First-principles data

wurtzite GaN, (V_Ga + H_i) complex, defect charge -2, Cs point symmetry
functional: RPBE at r²SCAN's lattice
bond length H-N (at the defect): 1.038 Å
distance H···N (to the nearest acceptor that the defect's H faces): 2.458 Å